At the vdW-DF level, a (110) film of LaYRuCu (about 7 Å thick, with Ni for the outermost Cu) (remark: doubtful) shows an average DOS within approximately ±0.2 eV of the Fermi level of 0.636 states/eV per atom. At the LDA level, the (010) face of Y2ScZr3N6 (#12) (4.9 Å film) shows an average DOS within approximately ±0.2 eV of the Fermi level of 0.528 states/eV per atom. According to LDA, AgS2 (#69) has an average DOS within approximately ±0.2 eV of the Fermi level of 0.154 states/eV per atom. At the BEEF-vdW level, a slab model of the (110) surface of MnAu8Cu2 (about 8 Å thick (on the ordered crystal's own axes), with Hg for the outermost Au) shows an average DOS within approximately ±0.2 eV of the Fermi level of 0.394 states/eV per atom and a largest single-site spin moment (m_max) of 4.062 Bohr magnetons.